Computed values

KSmP4O12 (C2/c) | r²SCAN | energy separation between the two highest valence bands: 0.03 eV
ZnSc2O4 (Fd-3m) | r²SCAN | energy separation between the two highest valence bands: 0.00 eV
La10S19 (P42/n) | r²SCAN | energy separation between the two highest valence bands: 0.00 eV
CrVO4-type indium phosphate | r²SCAN | energy separation between the two highest valence bands: 0.30 eV
C6H12Cl2GeSe2 (Cmc21) | r²SCAN+rVV10 | energy separation between the two highest valence bands: 0.00 eV
Sr2Bi2O5 (P21/c) | r²SCAN | energy separation between the two highest valence bands: 0.01 eV
Rb4Y3SbS8 (R-3m) | r²SCAN+rVV10 | energy separation between the two highest valence bands: 0.92 eV
CsNaPtCl6 (P312) | r²SCAN+rVV10 | energy separation between the two highest valence bands: 0.01 eV
cesium tetrathioarsenate (I-43m) | r²SCAN+rVV10 | energy separation between the two highest valence bands: 0.00 eV
Cs2CdZrS4 (Fddd) | r²SCAN+rVV10 | energy separation between the two highest valence bands: 0.00 eV
TlLaI (R-3m) | r²SCAN+rVV10 | energy separation between the two highest valence bands: 0.31 eV
Na2U2SiO8F2 (I41/amd) | r²SCAN | energy separation between the two highest valence bands: 0.00 eV
Ac2H2TeS (P-3m1) | r²SCAN | energy separation between the two highest valence bands: 0.00 eV
PrNdN2 (R-3m) | r²SCAN | energy separation between the two highest valence bands: 0.00 eV
RbUNbO6 (Imma) | r²SCAN | energy separation between the two highest valence bands: 0.00 eV
LaSbS3 (Pnma) | r²SCAN | energy separation between the two highest valence bands: 0.00 eV
C2H10K4N2OPbSe4 (P-1) | r²SCAN+rVV10 | energy separation between the two highest valence bands: 0.00 eV
Cs3InCl4 (Cmcm) | r²SCAN+rVV10 | energy separation between the two highest valence bands: 0.00 eV
TbZnPO (R-3m) | r²SCAN | energy separation between the two highest valence bands: 0.00 eV
CsTa3O6(SeO3)2 (P-3m1) | r²SCAN | energy separation between the two highest valence bands: 0.04 eV
Li5(PO4)F2 (Amm2) | r²SCAN | energy separation between the two highest valence bands: 0.21 eV
C12H13ClN2OS (P-1) | r²SCAN+rVV10 | energy separation between the two highest valence bands: 0.01 eV
BaYAgTe2Se (Cmcm) | r²SCAN+rVV10 | energy separation between the two highest valence bands: 0.03 eV
RbCdSbF6 (P3) | r²SCAN | energy separation between the two highest valence bands: 1.57 eV